tetragonal ordered Mg0.2Hg0.8Se0.4Te0.6 (I-4m2) by LDA → volume 30.4 Å³/atom
cubic NbIrSi (F-43m), lattice parameters set to NbIrGe values by PET-OMat-S (machine-learned potential) → shear modulus (Hill average) 85.40 GPa, Young's modulus (Hill average) 222.6 GPa, elastic constant C11 284.5 GPa, elastic constant C12 140.4 GPa, elastic constant C44 95.71 GPa, Poisson's ratio (Hill average) 0.303
monoclinic Rb2Ge2Se5 (P21/c) by HSE06 → mean distance from the Rb site to its first shell of neighbours 3.626 Å
monoclinic Hf2TiIrO8 (C2/m), biaxial ε∥ = -1.5%, (001) plane by vdW-DF2 → density of states within about 0.4 eV of the Fermi level 0.334 states/eV per atom, spin polarisation near the Fermi level -39.80 %, largest spin moment on one atom 0.602 μB